When ZrTiNi4Si12 (C2/m) is calculated with r2SCAN, the calculated band gap is 0.00 eV.
When ordered In₀.₁₂₅Ga₀.₃₇₅Al₀.₅As (C2) is calculated with LAK, the calculated widest gap near the Fermi level is 1.600 eV and the calculated gap between filled and empty levels is 1.600 eV.
When As-site Ge (GeAs) (8-fold site) in As₃CsMg₄ (P4/mmm) (1 in 12) is calculated with HSE06 (remark: doubtful: it includes the strain energy of another functional's geometry), the substitution energy is 2.26 eV.
We ran HSE06 on a film, in (101) orientation, of LaSc₅Zn₄ (about 10 Å thick (on the ordered crystal's own axes), with Hf for the outermost Sc) and found that its calculated band gap is 0.00 eV.
When Ag12Al5Ga (P-62m) is calculated with HSE06, the volume is 16.8 Å³ per atom.
When Cu₃Pt₂ (P4₂/m) is calculated with PET-OMAD-S (machine-learned potential), the bulk modulus is 192 GPa.
When In substituting for Ge in Ti2Ge (I4/mcm) (1 in 8) is calculated with r2SCAN+SOC, the density of states within about 0.4 eV of the Fermi level is 0.652 states/eV per atom.
When ordered AlP₀.₅As₀.₅(11-20) (P-6m2) (9.1 Å film) is calculated with MVS, the ionization potential is 5.72 eV.
When magnesium tin nitride(110) (I-42d) (6.8 Å film) is calculated with HSE06, the surface energy is 1.76 J/m².
We ran r2SCAN-L on a neutral La monovacancy (VLa) in La₂NiPd₄Sb₃ (P-4m2) (30-atom cell) and found that its density of states within about 0.4 eV of the Fermi level is 0.785 states/eV per atom.
We ran HSE06 on VTaO4 (P21/c) and found that its volume is 11.1 Å³ per atom.
When Cu₂O₄SiZn(010) (C2/m) (7.0 Å film) is calculated with HSE12, the electron affinity is 3.01 eV.